DFT results

- triclinic NaWS3 (P-1): r2SCAN+rVV10 G 14 GPa, E 37 GPa
- monoclinic CuVO3 (C2/m): r²SCAN mean atomic volume 12 Å^3/atom
- (110)-oriented orthorhombic Ni2SnAs surface (Pbcm), NM calculation: r2SCAN+rVV10 surface energy γ 1.4 J/m^2
- orthorhombic silicon diarsenide: r²SCAN magnetization M 0.0 Bohr magnetons per atom
- AlTa2N3 (P63/mmc), (10-10) surface: r²SCAN surface energy γ 2.6 J/m^2
- triclinic Ba8Sr8Ca7GdMo8O47N (P1): r²SCAN (remark: the magnetic order is undecided) largest site-resolved magnetic moment 6.82 Bohr magnetons
- monoclinic Mg11RuW12O48 (C2): r2SCANh theoretical band-gap energy (incl. SOC) 1.86 eV, ρ_calc 7.10 g/cm^3, energy relative to competing phases 9 meV per atom
- (110)-oriented cubic antiperovskite Ca3SnO surface: r²SCAN (remark: may be polar) surface energy γ 1.4 J/m^2